Co$_4$Ni$_5$ (I4/mmm), double counting: fixed, bands: r2scan, kelvin: 600
functional: r2SCAN+DMFT at 600 K with a fixed double counting, paramagnetic
band gap of the paramagnetic state from DMFT: 0.0 eV
largest long-lived local moment along one axis in paramagnetic DMFT: 0.84 μB
maximum root-mean-square z component of the instantaneous local moment in DMFT: 1.60 μB

Ta$_2$MoFe$_6$ (I4$_1$/amd), double counting: fixed, bands: pbesol, kelvin: 600
functional: PBEsol+DMFT at 600 K with a fixed double counting, paramagnetic
band gap of the paramagnetic state from DMFT: 0.0 eV
mass enhancement m*/m from DFT+DMFT: 2.07
Sommerfeld coefficient γ per formula unit from DMFT: 92.6 mJ/(mol K²)
largest long-lived local moment along one axis in paramagnetic DMFT: 0.91 μB
maximum root-mean-square z component of the instantaneous local moment in DMFT: 2.02 μB

NbFe$_4$Al$_7$ (P4/mmm), double counting: fixed, bands: pbesol, kelvin: 600
functional: PBEsol+DMFT at 600 K with a fixed double counting, paramagnetic
band gap of the paramagnetic state from DMFT: 0.0 eV
largest long-lived local moment along one axis in paramagnetic DMFT: 1.64 μB
maximum root-mean-square z component of the instantaneous local moment in DMFT: 2.14 μB

MgFe$_2$Ir$_4$Al (P4/mmm), double counting: fixed, kelvin: 600
functional: r2SCAN+DMFT at 600 K with a fixed double counting, paramagnetic
band gap of the paramagnetic state from DMFT: 0.0 eV
maximum root-mean-square z component of the instantaneous local moment in DMFT: 2.93 μB

MgNbO$_3$ (R3c), double counting: following, bands: pbesol, kelvin: 600
functional: PBEsol+DMFT at 600 K with no U on the anions, paramagnetic
band gap of the paramagnetic state from DMFT: 0.0 eV
mass enhancement m*/m from DFT+DMFT: 1.44
Sommerfeld coefficient γ per formula unit from DMFT: 15.8 mJ/(mol K²)
largest long-lived local moment along one axis in paramagnetic DMFT: 0.45 μB
maximum root-mean-square z component of the instantaneous local moment in DMFT: 1.58 μB

Ti$_3$Mo (Immm), double counting: fixed, bands: r2scan, kelvin: 600
functional: r2SCAN+DMFT at 600 K with a fixed double counting, paramagnetic
band gap of the paramagnetic state from DMFT: 0.0 eV
mass enhancement m*/m from DFT+DMFT: 1.14
largest long-lived local moment along one axis in paramagnetic DMFT: 0.13 μB
maximum root-mean-square z component of the instantaneous local moment in DMFT: 1.69 μB

Mo(N$_3$)$_3$ (Pm$\bar{3}$m), u: 3.5, j: 0.2, double counting: following, bands: r2scan, kelvin: 600
functional: r2SCAN+DMFT at 600 K with U = 3.5 eV and J = 0.2 eV, paramagnetic
band gap of the paramagnetic state from DMFT: 0.0 eV
mass enhancement m*/m from DFT+DMFT: 1.20
Sommerfeld coefficient γ per formula unit from DMFT: 10.2 mJ/(mol K²)
largest long-lived local moment along one axis in paramagnetic DMFT: 0.33 μB
maximum root-mean-square z component of the instantaneous local moment in DMFT: 1.65 μB

HfNbMn$_3$Fe (P6$_3$mc), double counting: fixed, bands: r2scan, kelvin: 600
functional: r2SCAN+DMFT at 600 K with a fixed double counting, paramagnetic
band gap of the paramagnetic state from DMFT: 0.0 eV
largest long-lived local moment along one axis in paramagnetic DMFT: 0.67 μB
maximum root-mean-square z component of the instantaneous local moment in DMFT: 2.15 μB

Li$_2$NiMo$_3$N$_6$ (P6$_3$/mcm), double counting: fixed, bands: r2scan, kelvin: 600
functional: r2SCAN+DMFT at 600 K with a fixed double counting, paramagnetic
band gap of the paramagnetic state from DMFT: 0.0 eV
mass enhancement m*/m from DFT+DMFT: 1.50
Sommerfeld coefficient γ per formula unit from DMFT: 5.2 mJ/(mol K²)
largest long-lived local moment along one axis in paramagnetic DMFT: 0.40 μB
maximum root-mean-square z component of the instantaneous local moment in DMFT: 1.66 μB

FeRhAl$_2$ (P4/nmm)
functional: r2SCAN+DMFT at 600 K with a fixed double counting, paramagnetic
band gap of the paramagnetic state from DMFT: 0.0 eV

Mg$_3$CrRu$_2$ (I$\bar{4}$m2), double counting: fixed, bands: pbesol, kelvin: 600
functional: PBEsol+DMFT at 600 K with a fixed double counting, paramagnetic
band gap of the paramagnetic state from DMFT: 0.0 eV
mass enhancement m*/m from DFT+DMFT: 1.50
Sommerfeld coefficient γ per formula unit from DMFT: 21.4 mJ/(mol K²)
largest long-lived local moment along one axis in paramagnetic DMFT: 1.10 μB
maximum root-mean-square z component of the instantaneous local moment in DMFT: 2.33 μB

Sr$_3$Fe$_2$CoZn$_3$As$_6$ (Pmmn), double counting: fixed, bands: r2scan, kelvin: 600
functional: r2SCAN+DMFT at 600 K with a fixed double counting, paramagnetic
band gap of the paramagnetic state from DMFT: 0.0 eV
largest long-lived local moment along one axis in paramagnetic DMFT: 0.82 μB
maximum root-mean-square z component of the instantaneous local moment in DMFT: 2.08 μB

CrGe (P213), double counting: fixed, bands: r2scan, kelvin: 600
functional: r2SCAN+DMFT at 600 K with a fixed double counting, paramagnetic
band gap of the paramagnetic state from DMFT: 0.0 eV
long-time local moment from DMFT: 1.48 μB
instantaneous local moment from dynamical mean-field theory: 2.52 μB

MnVO$_3$ (P$\bar{1}$), double counting: following, bands: pbesol, kelvin: 600
functional: PBEsol+DMFT at 600 K, paramagnetic
band gap of the paramagnetic state from DMFT: 0.6 eV
largest long-lived local moment along one axis in paramagnetic DMFT: 4.79 μB
maximum root-mean-square z component of the instantaneous local moment in DMFT: 4.81 μB

Ti$_2$Co$_3$RhIn$_2$ (Pn$\bar{3}$m), double counting: fixed, bands: r2scan, kelvin: 600
functional: r2SCAN+DMFT at 600 K with a fixed double counting, paramagnetic
band gap of the paramagnetic state from DMFT: 0.0 eV
largest long-lived local moment along one axis in paramagnetic DMFT: 0.46 μB
maximum root-mean-square z component of the instantaneous local moment in DMFT: 1.55 μB

NbCrGe (P-62m), double counting: fixed, bands: pbesol, kelvin: 600
functional: PBEsol+DMFT at 600 K with a fixed double counting, paramagnetic
band gap of the paramagnetic state from DMFT: 0.0 eV
mass enhancement m*/m from DFT+DMFT: 2.83
Sommerfeld coefficient γ per formula unit from DMFT: 22.3 mJ/(mol K²)
largest long-lived local moment along one axis in paramagnetic DMFT: 1.63 μB
maximum root-mean-square z component of the instantaneous local moment in DMFT: 2.60 μB

Mn2TcSi (I4/mmm), double counting: fixed, bands: pbesol, kelvin: 600
functional: PBEsol+DMFT at 600 K with a fixed double counting, paramagnetic
band gap of the paramagnetic state from DMFT: 0.0 eV
largest long-lived local moment along one axis in paramagnetic DMFT: 1.96 μB
maximum root-mean-square z component of the instantaneous local moment in DMFT: 2.68 μB

Cu$_9$Co$_8$Se$_{16}$ (I$\bar{4}$2m), double counting: fixed, bands: pbesol, kelvin: 600
functional: PBEsol+DMFT at 600 K with a fixed double counting, paramagnetic
band gap of the paramagnetic state from DMFT: 0.0 eV
mass enhancement m*/m from DFT+DMFT: 1.60
Sommerfeld coefficient γ per formula unit from DMFT: 114.7 mJ/(mol K²)
largest long-lived local moment along one axis in paramagnetic DMFT: 0.74 μB
maximum root-mean-square z component of the instantaneous local moment in DMFT: 1.62 μB

Ba6Nb3Mo4O21 (R-3), double counting: following, bands: r2scan, kelvin: 600
functional: r2SCAN+DMFT at 600 K, paramagnetic
band gap of the paramagnetic state from DMFT: 0.0 eV
largest long-lived local moment along one axis in paramagnetic DMFT: 1.31 μB
maximum root-mean-square z component of the instantaneous local moment in DMFT: 2.07 μB

CuZn$_3$Ti$_4$N$_8$ (P1), double counting: following, bands: pbesol, kelvin: 600
functional: PBEsol+DMFT at 600 K, paramagnetic
band gap of the paramagnetic state from DMFT: 0.0 eV
mass enhancement m*/m from DFT+DMFT: 1.00
Sommerfeld coefficient γ per formula unit from DMFT: 10.3 mJ/(mol K²)
largest long-lived local moment along one axis in paramagnetic DMFT: 0.03 μB
maximum root-mean-square z component of the instantaneous local moment in DMFT: 0.41 μB

MgFe$_2$Ni$_3$Sb$_3$ (Imm2), u: 6.2, double counting: fixed, bands: r2scan, kelvin: 600
functional: r2SCAN+DMFT at 600 K with U = 6.2 eV and a fixed double counting, paramagnetic
band gap of the paramagnetic state from DMFT: 0.0 eV
largest long-lived local moment along one axis in paramagnetic DMFT: 2.70 μB
maximum root-mean-square z component of the instantaneous local moment in DMFT: 2.87 μB

SrCoN (P4$_2$/mmc), double counting: following, bands: pbesol, kelvin: 600
functional: PBEsol+DMFT at 600 K, paramagnetic
band gap of the paramagnetic state from DMFT: 0.0 eV
largest long-lived local moment along one axis in paramagnetic DMFT: 1.64 μB
maximum root-mean-square z component of the instantaneous local moment in DMFT: 1.92 μB

Sr2HfVC2N2 (P63/mmc), double counting: fixed, bands: r2scan, kelvin: 600
functional: r2SCAN+DMFT at 600 K with a fixed double counting, paramagnetic
band gap of the paramagnetic state from DMFT: 0.0 eV
mass enhancement m*/m from DFT+DMFT: 1.13
Sommerfeld coefficient γ per formula unit from DMFT: 3.4 mJ/(mol K²)
largest long-lived local moment along one axis in paramagnetic DMFT: 0.13 μB
maximum root-mean-square z component of the instantaneous local moment in DMFT: 1.64 μB

VFeRhGa (F$\bar{4}$3m), double counting: fixed, bands: r2scan, kelvin: 600
functional: r2SCAN+DMFT at 600 K with a fixed double counting, paramagnetic
band gap of the paramagnetic state from DMFT: 0.0 eV
largest long-lived local moment along one axis in paramagnetic DMFT: 0.97 μB
maximum root-mean-square z component of the instantaneous local moment in DMFT: 1.90 μB